* KInAg2F4 (space group Pm, No. 6): GGA-PBEsol (remark: doubtful) mean distance from the Ag site to its 4 nearest neighbours 2.503 Å
* KRbAg2ZrTe4 (space group P2): HSE mean distance from the Ag site to its 4 nearest neighbours 2.837 Å
* Ag2SrI4 (space group C2/m): r²SCAN mean distance from the Ag site to its 4 nearest neighbours 2.875 Å